| Crystal | Symmetry | Method | Formation energy [eV/atom] |
|---|---|---|---|
| CsIrS2 (cesium iridium sulfide) | #194 | DFT (r2SCAN) | -0.81 |
| LaCaS$_{2}$ | P4/mmm | LAK | -2.38 |